Formula & Symmetry & System & Theory & Remark & Result & lab value \\
\hline
GeSi2C2 & R3m, rhombohedral & In substituting for Si (next to 3 C), dopant: In, 25% & GFN1-xTB (tight binding) & - & electronic density of states near the Fermi level (within about 0.4 eV) 0.227 states/eV per atom & - \\
Bi3SbSe6 & - & two-dimensional crystal & r²SCAN & doubtful & valence band maximum below the vacuum level 5.95 eV & - \\
GeSi3C3Sn & Pmm2, orthorhombic & - & DFT-LDA & - & E_form 0.27 eV per atom & - \\
HfTiC (hafnium titanium carbide) & Cmmm, orthorhombic & (010) slab, film thickness 11.5 Å & PET-OMat-S (machine-learned potential) & - & specific surface energy 2.08 J/m^2 & - \\
(010) Pt3S2Se4 surface & Cm, monoclinic & film thickness 7.4 Å & GGA-PBE & - & electronic density of states near the Fermi level (within about 0.2 eV) 0.516 states/eV per atom & - \\
InAlAsSb & P3m1 & (11-20) surface, 13.0 Å film & GGA-PBEsol & - & valence band maximum below the vacuum level 4.92 eV & - \\
Ge3Si2C3 & P3m1, trigonal & neutral Si monovacancy (site 2 of 2), 32-atom simulation cell & GGA-PBE & - & maximum atomic displacement in the host lattice 0.436 Å & - \\
TiMoN2 (titanium molybdenum nitride) & P-3m1, trigonal & (10-10) slab, film thickness 7.4 Å & GGA-PBEsol & - & electronic density of states near the Fermi level (within about 0.2 eV) 0.579 states/eV per atom & - \\
Sc5InN6 (scandium indium nitride) & C2/m, monoclinic & - & GGA-PBE & doubtful: it includes the strain energy of another functional's geometry & E_form -1.74 eV per atom & - \\
Al-Cu compound Al2Cu & P2/m, monoclinic & - & GGA-PBEsol & - & a-axis lattice constant 4.714 Å; b-axis length 2.747 Å; length of lattice vector c 6.562 Å; ρ 4.597 g cm⁻³; ⟨dNN⟩ 2.595 Å; ∠(a, c) of the conventional cell 92.63 degrees & Al2Cu (θ, tetragonal, I4/mcm): density = 4.34 g/cm³ \\
MnP-type NiSi & Pnma & Au substituting for Ni, 12.5% Au & GGA-PBE & - & electronic density of states near the Fermi level (within about 0.4 eV) 0.330 states/eV per atom & - \\
RbO (rubidium oxide) & Immm, orthorhombic & (100) slab, film thickness 12.5 Å & LAK & doubtful: it includes the strain energy of another functional's geometry & specific surface energy 0.50 J/m^2 & - \\
Ag-Ni-Al compound AgNiAl & I4mm, tetragonal & (110) slab, film thickness 8.5 Å & optB88-vdW & - & calculated VBM–CBM gap 0.00 eV & - \\
Ga2SeS & - & As substituting for Se in a sheet, 1 of 8 replaced & HSE & - & calculated widest gap in the density of states around EF 1.675 eV; calculated energy of the lowest unoccupied state relative to the highest occupied state 0.851 eV; total magnetization of the cell 1 μ_B; largest local spin magnetic moment μ_spin 0.271 μ_B & - \\
(11-20) wurtzite gallium(III) phosphide surface & - & film thickness 3.9 Å & GGA-PBEsol & - & conduction band minimum below the vacuum level 3.87 eV & GaP (F-43m): electron affinity = 4 eV (300 K) \\
(10-10) alpha-nickel monosulfide surface & - & film thickness 11.8 Å & vdW-DF-C09 & - & specific surface energy 1.02 J/m^2 & - \\
La4MgZn3 & Im-3m & - & r²SCAN & - & E_form -0.26 eV per atom & - \\
(101) L10 PdPt surface & P4/mmm, tetragonal & film thickness 11.4 Å & GGA-PBE & - & electronic density of states near the Fermi level (within about 0.2 eV) 2.036 states/eV per atom & - \\
CuGaS2 & P4/mmm & - & GGA-PBEsol & - & electronic density of states near the Fermi level (within about 0.4 eV) 0.363 states/eV per atom & - \\
Re2MoO9 (rhenium molybdenum oxide) & Cmmm, orthorhombic & neutral O monovacancy (site 3 of 4), pure-element reservoirs, 24-atom supercell & GGA-PBE & doubtful & formation energy 3.33 eV & - \\
CrF3 (chromium trifluoride) & R-3c, rhombohedral & Co substituting for Cr, 1 of 8 replaced & GGA-PBEsol & doubtful & substitution energy 3.47 eV & - \\
VNbS4 (vanadium niobium sulfide) & Cmmm, orthorhombic & - & GGA-PBEsol & - & a-axis lattice constant 8.217 Å; b-axis length 8.279 Å; length of lattice vector c 3.216 Å; ρ 4.131 g cm⁻³; ⟨dNN⟩ 2.331 Å; minimum distance between any two atoms 2.290 Å & - \\
ZnSiAsBi & R3m & S substituting for As, 1 in 7 & GGA-PBEsol & - & substitution energy -0.37 eV & - \\
Nb2OC & Imm2, orthorhombic & - & SevenNet-0 (machine-learned potential) & - & arithmetic mean of the Voigt and Reuss shear moduli 85.31 GPa; Young's modulus (Voigt–Reuss–Hill average) 230.1 GPa & - \\
SiGeC14 & Imm2, orthorhombic & - & GGA-PBE & - & ρ 3.924 g cm⁻³; ⟨dNN⟩ 1.600 Å; a-axis lattice constant 5.374 Å; b-axis length 5.455 Å; length of lattice vector c 7.763 Å; mean Si–neighbor distance (4 nearest neighbors) 1.776 Å & - \\
LaAlH6 (lanthanum aluminum hydride) & R-3m, rhombohedral & (11-20) slab, film thickness 9.7 Å & r²SCAN & - & valence band maximum below the vacuum level 5.53 eV & - \\
Bi2InSbS2Te4 & Pm, monoclinic & two-dimensional crystal, 1L & r2SCAN+D4 & doubtful & valence band maximum below the vacuum level 5.35 eV & - \\
Ga-Hg compound GaHg & P213, cubic & (001) slab, film thickness 11.4 Å & GGA-PBE & - & electronic density of states near the Fermi level (within about 0.2 eV) 0.312 states/eV per atom & - \\
Ga2AlP3 & I-4m2 & (100) surface, 5.8 Å film & HSE06@PBE & - & conduction band minimum below the vacuum level 4.87 eV & - \\
NaBiS2 (sodium bismuth sulfide) & R-3m, rhombohedral & (11-20) slab, film thickness 8.1 Å & revTPSS & - & conduction band minimum below the vacuum level 2.85 eV & - \\
V2CoNiSi8 (vanadium cobalt nickel silicide) & C2/m, monoclinic & - & MACE-MPA-0 (machine-learned potential) & - & atomic volume 14.0 Å³ per atom & - \\
Zr-In-Al compound Zr2In3Al3 & P-4m2, tetragonal & neutral Al-on-In antisite (next to 4 Al, 4 In and 4 Zr), pure-element reservoirs, 32-atom supercell & DFT-LDA & doubtful: it includes the strain energy of another functional's geometry & formation energy -0.09 eV & - \\